Simulation summary

MS1 predicts that Ir2Co2PdAl5 in C2/m (remark: doubtful: it includes the strain energy of another functional's geometry) has a formation energy per atom of -0.89 eV atom⁻¹.

HSE06 predicts that hexagonal MnNiSn in P6$_{3}$/mmc (remark: doubtful: it includes the strain energy of another functional's geometry) has a formation energy per atom of -0.19 eV atom⁻¹.

r2SCAN gives UCuAs2 in P4/nmm a formation energy per atom of -0.68 eV atom⁻¹.

HSE06 gives cubic Cs$_{2}$F$_{6}$NaRh in Fm$\bar{3}$m a formation energy per atom of -2.57 eV atom⁻¹.

r2SCAN predicts that NbFe6Ge4Si2 in P6/mmm (remark: doubtful: this method may have relaxed the cell to another structure than the given one) has a formation energy per atom of -0.11 eV atom⁻¹.

PET-MAD-S 1.6 (machine-learned potential) predicts that rhombohedral Bi$_{3}$Mg$_{2}$NaZn$_{2}$ in R$\bar{3}$m has a formation energy per atom of -0.25 eV atom⁻¹.

SCAN+rVV10 gives trigonal MoS$_{4}$Se$_{4}$Ti$_{3}$ in P3m1 (remark: doubtful: it includes the strain energy of another functional's geometry) a formation energy per atom of -1.17 eV atom⁻¹.

r2SCAN+D3(BJ) predicts that monoclinic Mo$_{2}$S$_{3}$Se$_{3}$W in Cm has a formation energy per atom of -0.88 eV atom⁻¹.

PBEsol gives rhombohedral As$_{3}$Bi$_{2}$Ga$_{4}$In in R3m a formation energy per atom of -0.09 eV atom⁻¹.

TM gives C2H4N4 in Cc (remark: doubtful: it includes the strain energy of another functional's geometry) a formation energy per atom of 0.02 eV atom⁻¹.

r2SCAN predicts that tetragonal NiPt$_{3}$ in P4/mmm has a formation energy per atom of -0.10 eV atom⁻¹.

HSE06 gives PdAuCu2In8 in I4/mmm a formation energy per atom of -0.23 eV atom⁻¹.